Q: What does r2SCAN give for LaBiFe2O6 in R3?
A: The magnetic moment per atom is 1.00 Bohr magnetons per atom.

Task: estimate the r2SCAN result for RbAu in Pm-3m (on the lattice of CsAu) (remark: without LO-TO splitting).
Answer: top zone-centre optical mode 52 cm^-1

Q: What does vdW-DF-C09 give for LiSbOSe in R3m, no. 160?
A: The lowest zone-centre optic mode frequency (negative when imaginary) is -88.76 cm^-1.

Q: What does PBE give for Sc6YN7 in C2/m, no. 12 (-2% biaxial strain in the (010) plane)?
A: The E_strain is 13.53 meV atom⁻¹ and the average in-plane normal stress (+ tensile, − compressive) is -9.300 GPa.

Task: estimate the PBE result for CuPt3 in Pmmm, no. 47 (at 10 GPa).
Answer: lowest zone-centre optic mode frequency (negative when imaginary) 72.22 cm^-1

Measurements on unstrained SnO2 (rutile, P42/mnm) find a highest zone-centre phonon of 776 cm⁻¹ (single crystal, B2g, Raman).
Task: estimate the rigid-ion Morse (force field) result for rutile SnO2 (+3.6% shear strain between [100] and [001]) (remark: without LO-TO splitting).
Answer: top zone-centre optical mode 859 cm^-1

Q: What does PBE give for PbNa in Pm-3m, no. 221?
A: The DOS within ~0.2 eV of EF is 0.425 states/eV per atom and the mean Fermi velocity ⟨vF⟩ is 11.80 10⁵ m/s.

Q: What does LAK give for MnFeAs in P-62m (+2% biaxial strain in the (0001) plane)?
A: The magnetic moment per atom is 1.62 Bohr magnetons per atom.

Task: estimate the r2SCAN result for Ba2SrHfTi2O9 in Cmmm (-1% biaxial strain in the (001) plane).
Answer: largest Sr–ligand distance in the first coordination shell 2.828 Å and out-of-plane strain ε⊥ for the (001) orientation 0.629 %

Q: What does PBEsol give for Zn2Na in P6/mmm, no. 191 (remark: without LO-TO splitting)?
A: The top zone-centre optical mode is 201 cm^-1.

Q: What does PBEsol give for YMgKN2 in P-4m2, no. 115 (at 4 GPa) (remark: doubtful)?
A: The hole effective mass (harmonic mean over directions) is 2.610 m_e.

Q: What does HSEsol give for GaSc2N3 in P-3m1, no. 164?
A: The computed Eg^dir is 3.158 eV.